Calculated properties

[vdW-DF2] La4SbSeS2 in Pmmm (remark: doubtful: it includes the strain energy of another functional's geometry): energy of mixing from La4SbSe3 and La4SbS3 in the Pmmm structure = 18.91 meV/atom
[vdW-DF2] La4SbSe2S in Fmmm (remark: doubtful: it includes the strain energy of another functional's geometry): energy of mixing from La4SbSe3 and La4SbS3 in the Pmmm structure = 7.661 meV/atom